DFT results

film of ZrNi₂Ga on Ge (001)
functional: r²SCAN
interface energy: 0.23 J/m²

Er5Si3 on Si(111), with segregated Zr
functional: r²SCAN
interface energy: 0.36 J/m²

film of Mg₂La on 4H-SiC (000-1)
functional: r²SCAN
interface energy: 1.60 J/m²

film of Zr₃Si₂ on Si (111), with Al segregation
functional: r²SCAN
interface energy: 0.77 J/m²

film of WSi₂ on Si (111), with H segregation
functional: r²SCAN
interface energy: 1.69 J/m²

film of HfB₂ on CdTe (001)
functional: r²SCAN
interface energy: 1.96 J/m²

film of HfW₂ on GaN (000-1)
functional: r²SCAN
interface energy: 0.16 J/m²

MoPt2Si3 on diamond(111)
functional: r²SCAN
interface energy: 3.32 J/m²

film of CoSi on Si (001), with In segregation
functional: r²SCAN
interface energy: 1.54 J/m²

film of Re on 4H-SiC (000-1)
functional: r²SCAN
interface energy: 1.88 J/m²

film of Lu₃Si₅ on Si (111), with Mo segregation
functional: r²SCAN
interface energy: 0.61 J/m²

film of ScPt on ZnSe (110)
functional: r²SCAN
interface energy: -0.22 J/m²